{"formula": "MnCo2Al3 intermetallic", "sg": "P4/mmm, tetragonal", "xc": "SevenNet-l3i5 (machine-learned potential)", "shear modulus (Hill average) [GPa]": 76.38, "Young's modulus (Hill average) [GPa]": 201.1, "elastic constant C11 [GPa]": 262.3, "elastic constant C12 [GPa]": 140.1, "elastic constant C13 [GPa]": 161.0, "elastic constant C33 [GPa]": 204.6}
{"formula": "Ti4RuRh intermetallic", "sg": "P4/mmm, tetragonal", "xc": "SevenNet-0 (machine-learned potential)", "shear modulus (Hill average) [GPa]": 38.05, "Young's modulus (Hill average) [GPa]": 106.5, "elastic constant C11 [GPa]": 228.2, "elastic constant C12 [GPa]": 160.8, "elastic constant C13 [GPa]": 153.3, "elastic constant C33 [GPa]": 211.4}
{"formula": "InHgSbSe", "sg": "R3m, rhombohedral", "case": "on the lattice of CdInSbSe", "xc": "DFT (PBEsol)", "shear modulus (Hill average) [GPa]": 17.13, "Young's modulus (Hill average) [GPa]": 45.84, "elastic constant C11 [GPa]": 72.55, "elastic constant C12 [GPa]": 34.10, "elastic constant C13 [GPa]": 32.33, "elastic constant C33 [GPa]": 83.11}
{"formula": "Rb2In2PbSn", "sg": "P4mm", "xc": "MACE-MPA-0 (machine-learned potential)", "shear modulus (Hill average) [GPa]": 7.14, "Young's modulus (Hill average) [GPa]": 18.15, "elastic constant C11 [GPa]": 22.38, "elastic constant C12 [GPa]": 10.37, "elastic constant C13 [GPa]": 8.20, "elastic constant C33 [GPa]": 21.03}
{"formula": "Ti4CoAg", "sg": "P4/mmm", "xc": "MACE-MPA-0 (machine-learned potential)", "shear modulus (Hill average) [GPa]": 52.65, "Young's modulus (Hill average) [GPa]": 140.6, "elastic constant C11 [GPa]": 230.4, "elastic constant C12 [GPa]": 88.17, "elastic constant C13 [GPa]": 113.7, "elastic constant C33 [GPa]": 190.1}
{"formula": "hafnium tantalum silicide Hf2Ta3Si4", "sg": "P21/c, monoclinic", "xc": "PET-OMat-S (machine-learned potential)", "shear modulus (Hill average) [GPa]": 106.1, "Young's modulus (Hill average) [GPa]": 265.7, "Poisson's ratio (Hill average)": 0.252, "longitudinal speed of sound in a polycrystal [km/s]": 5.318, "transverse speed of sound in a polycrystal [km/s]": 3.061, "elastic Debye temperature [K]": 397.6}
{"formula": "strontium osmium bismuth oxide Sr2OsBiO6", "sg": "R-3, rhombohedral", "xc": "DFT (r2SCAN)", "shear modulus (Hill average) [GPa]": 36.75, "Young's modulus (Hill average) [GPa]": 101.2, "elastic constant C11 [GPa]": 228.7, "elastic constant C12 [GPa]": 123.7, "elastic constant C13 [GPa]": 91.14, "elastic constant C33 [GPa]": 184.6}
{"formula": "Nb8Ga intermetallic", "sg": "I4/mmm, tetragonal", "xc": "PET-OMAD-S (machine-learned potential)", "shear modulus (Hill average) [GPa]": 20.49, "Young's modulus (Hill average) [GPa]": 58.78, "elastic constant C11 [GPa]": 164.7, "elastic constant C12 [GPa]": 156.6, "elastic constant C13 [GPa]": 123.3, "elastic constant C33 [GPa]": 207.5}